First-principles data

r2SCAN gives CdInAlO4 (Imma, #74) a magnetic moment of 0.00 μB per atom.

HSE06 predicts that CaY2Ge4O12 (Cmme, #67) has a magnetic moment of 0.00 μB per atom.

r2SCAN gives Y4PtTe (Pnma, #62) a magnetic moment of 0.00 μB per atom.

HSE06+D3 predicts that CuAu-ordered Ga2SbAs (P-4m2) has a magnetic moment of 0.00 μB per atom.

r2SCAN+rVV10 gives RbNb6Se8 (P-3, #147) a magnetic moment of 0.00 μB per atom.

r2SCAN+rVV10 gives MgHgS2 (P-4m2, #115) a magnetic moment of 0.00 μB per atom.

PBEsol predicts that BaAl4 (I4/mmm, #139) has a magnetic moment of 0.00 μB per atom.

HSE06 gives Y3BiO6 (R-3, #148) a magnetic moment of 0.00 μB per atom.

r2SCAN predicts that Bi7InV24O72 (C2, #5) has a magnetic moment of 0.00 μB per atom.

r2SCAN predicts that Mn11Pb8 (Pnma, #62) has a magnetic moment of 2.28 μB per atom.

HSE06 gives CuPt2S4 (I41/amd) a magnetic moment of 0.08 μB per atom.

optB86b-vdW predicts that AgHgBr3 (Cmc21) has a magnetic moment of 0.00 μB per atom.